DFT results

At the r2SCAN meta-GGA level, LaPt6Ge3Si [P-6m2, No. 187] shows a length of lattice vector a of 7.240 Å and a cell parameter along the c axis of 4.035 Å. According to PET-OMat-S (machine-learned potential), neutral antisite Te on the Sn sublattice in a sheet of Sn2TeSe6 (27-atom cell, chemical potentials of the pure elements) has an E_f of 1.00 eV. According to DFT (PBEsol), Pb3SrO4 [Cmmm, No. 65] has a Debye temperature Θ_D from the average sound velocity of 279.6 K. According to HSE06 hybrid DFT, Fe3CoNi [P4mm] has a magnetic moment per atom of 2.21 μ_B/atom.